crystal, system, method, remark, result
m-HfO2, "tantalum–strontium defect pair (Ta_Hf–Sr_Hf), charge -2, spin 1/2, about C1 symmetry, nucleus: O with 1 Ta at 2.04 Å and 2 Hf at 2.06 to 2.12 Å, 2.04 Å from the atom with the most spin", r2SCAN on HSE06 geometries, "the sign means little, as η is near 1", ¹⁷O nuclear quadrupole coupling e²Qq/h 1.61 MHz
β-Si3N4 (0001) facet functionalized with NH2 at 6.0/nm² and NH at 6.0/nm², "surface N atom (bonded to H and Si, and to Sb of the adsorbate; accepting an H bond from N, donating an H bond to N; level with the adsorbate-free surface's top heavy atom) beside the adsorbed product of the step N-H* + Sb(OEt)3 → N-Sb(OEt)2* + EtOH, at a coverage of 0.67/nm²", HSE06 ΔSCF on r2SCAN+rVV10 geometries, "its lab check passed, but had no case like this; the product may have lower forms; less sure, as electrons probably drifted into a level that the hole pulls down", "E_B(N 1s) (adsorbate-free surface E_vac = 0, calibrated to one experimental line) 401.27 eV; ΔBE(N 1s) vs. the substrate peak 0.84 eV"
gas-phase addition Mo((CH3)3CN)2Cl2 + BCl3 → Mo(BCl2NC(CH3)3)((CH3)3CN)Cl3, -, ωB97M-V//ωB97X-D3(BJ), -, "κ_Eckart (highest TS, 100 °C) 1; κ_Eckart (highest TS, 200 °C) 1; κ_Eckart (highest TS, 300 °C) 1; κ_Eckart (highest TS, 400 °C) 1"
"Si-N bond breaking by H2O (NH3-assisted, aqueous, Si3N4 cluster model Si(NH2)F2-NHSiH3)", "3 additional explicit water molecules, 1 M etchant, associative pathway, not the lowest path found", r2SCAN-D4/SMD//B3LYP-D4, this method missed its lab check; ωB97M-V's Si-N barriers are far below those from measured etch rates, "ΔG‡(25 °C, largest rise from reactants or any earlier minimum) 42.7 kJ mol⁻¹"